an isolated pair of neutral Ag and Te atoms (lowest electronic state found, positive if the Te end is positive) was studied in scalar-relativistic r²SCAN, where its dipole moment at a separation of 0.8 Å equals 1.22 D, its dipole moment at a separation of 0.9 Å equals -5.31 D, its dipole moment at a separation of 1 Å equals 1.22 D, its dipole moment at a separation of 1.1 Å equals 0.48 D, its dipole moment at a separation of 1.2 Å equals -0.20 D and its dipole moment at a separation of 1.3 Å equals -0.90 D. an isolated pair of neutral Cr and Ga atoms (lowest electronic state found, positive if the Ga end is positive) was studied in scalar-relativistic r²SCAN, where its dipole moment at a separation of 0.6 Å equals -3.85 D, its dipole moment at a separation of 0.7 Å equals -4.51 D, its dipole moment at a separation of 0.8 Å equals -5.05 D, its dipole moment at a separation of 0.9 Å equals -4.95 D, its dipole moment at a separation of 1 Å equals -5.09 D and its dipole moment at a separation of 1.1 Å equals -4.55 D. Within ωB97M-V without VV10//ωB97X-D3(BJ), gaseous TaO(NH2) (name: amidooxotantalum) (remark: spin-contaminated) is found to have a dipole moment μ of 3.52 D. Within PBE0-D3(BJ), gaseous AsMe2(OiPr) is found to have a molecular dipole moment of 0.58 D, an energy of the highest-lying occupied molecular orbital of -6.72 eV, a calculated ε_LUMO − ε_HOMO of 6.58 eV, a zero point energy of 451.4 kJ/mol, a standard absolute molar entropy, 298 K of 427 J/(mol K) and a harmonic wavenumber of the strongest infrared band of 1000 cm^-1. Within scalar-relativistic r²SCAN, a pair of neutral Na and Ru atoms in vacuum (sign convention: + for a positive Ru end, state: lowest found) is found to have a dipole moment at a separation of 0.2 Å of 0.70 D, a dipole moment at a separation of 0.25 Å of -1.56 D, a dipole moment at a separation of 0.3 Å of -1.24 D, a dipole moment at a separation of 0.35 Å of -0.55 D, a dipole moment at a separation of 0.4 Å of 0.02 D and a dipole moment at a separation of 0.45 Å of 1.30 D. Within PBE0-D3(BJ), gaseous TiF4(py) (py: pyridine) is found to have a molecular dipole moment of 7.12 D, an energy of the highest-lying occupied molecular orbital of -8.60 eV, a calculated ε_LUMO − ε_HOMO of 6.28 eV, a zero point energy of 265.1 kJ/mol, a standard absolute molar entropy, 298 K of 443 J/(mol K) and a harmonic wavenumber of the strongest infrared band of 728 cm^-1. a pair of neutral Co and In atoms in vacuum (sign convention: + for a positive In end, state: lowest found) was studied in scalar-relativistic r²SCAN, where its dipole moment at a separation of 2.2 Å equals -0.13 D. a pair of neutral Tc and Sn atoms in vacuum (sign convention: + for a positive Sn end, state: lowest found) was studied in scalar-relativistic r²SCAN, where its dipole moment at a separation of 1.4 Å equals -0.95 D, its dipole moment at a separation of 1.5 Å equals 0.56 D, its dipole moment at a separation of 1.6 Å equals 0.26 D, its dipole moment at a separation of 1.8 Å equals -1.20 D, its dipole moment at a separation of 2 Å equals -1.64 D and its dipole moment at a separation of 2.2 Å equals -1.81 D. Within PBE0-D3(BJ), gaseous Cu(hfac)2(NH2Me) (hfac: hexafluoroacetylacetonato) is found to have a molecular dipole moment of 5.35 D, an energy of the highest-lying occupied molecular orbital of -7.50 eV, a calculated ε_LUMO − ε_HOMO of 4.55 eV, a zero point energy of 533.1 kJ/mol, a standard absolute molar entropy, 298 K of 808 J/(mol K) and a harmonic wavenumber of the strongest infrared band of 1281 cm^-1. Within ωB97X-D3(BJ), gaseous RuH2(acac)2(CO) (acac: acetylacetonate) (remark: a species has a lower, rearranged form) is found to have a μ of 3.10 D. gaseous Te(OEt)2 (name: diethoxotellurium) was studied in ωB97M-V without VV10//ωB97X-D3(BJ), where its dipole moment μ equals 0.05 D. gaseous Cd(NEtMe)2 was studied in PBE0-D3(BJ), where its molecular dipole moment equals 0.43 D, its energy of the highest-lying occupied molecular orbital equals -5.48 eV, its calculated ε_LUMO − ε_HOMO equals 4.96 eV, its zero point energy equals 572.8 kJ/mol, its standard absolute molar entropy, 298 K equals 492 J/(mol K) and its harmonic wavenumber of the strongest infrared band equals 2935 cm^-1. Within ωB97M-V without VV10//ωB97X-D3(BJ), gaseous Sn(O2CH) (name: (formato)tin) is found to have a dipole moment μ of 0.37 D. gaseous GaMe(NH2) (name: amido(methyl)gallium) was studied in ωB97M-V without VV10//ωB97X-D3(BJ), where its dipole moment μ equals 0.49 D. an isolated pair of neutral Cu and Rb atoms (lowest electronic state found, positive if the Rb end is positive) was studied in scalar-relativistic r²SCAN, where its dipole moment at a separation of 0.6 Å equals 2.64 D, its dipole moment at a separation of 0.7 Å equals 1.42 D, its dipole moment at a separation of 0.8 Å equals 2.19 D, its dipole moment at a separation of 0.9 Å equals 3.29 D, its dipole moment at a separation of 1 Å equals 4.12 D and its dipole moment at a separation of 1.1 Å equals 4.72 D. gaseous MoO(OC6H5)(OH)Br2 was studied in ωB97X-D3(BJ), where its μ equals 3.13 D.